Computed values

reduced-density amorphous InGaZnO4 (ρ = 4.75 g cm⁻³), H atom (of a hydroxyl; nearest O at 1.009 and 1.58 Å; its O has Ga at 1.85 Å (which has 4 O), In at 2.40 Å (5 O), In at 2.46 Å (5 O)) at interstitial H (charge -1; as a hydroxyl; nearest metals Ga at 2.4 Å, Zn at 2.5 Å, In at 2.5 Å, Zn at 3.0 Å and In at 3.0 Å) / DFT-r2SCAN (remark: such values missed their lab check, which had only other elements; a learned potential made the glass; it may ionize in a larger cell; metals trap two of the electrons, and in HSE06 such forms are almost never as stable as charge +1) / ²H quadrupole coupling constant C_Q: 0.170 MHz / EFG asymmetry parameter η: 0.07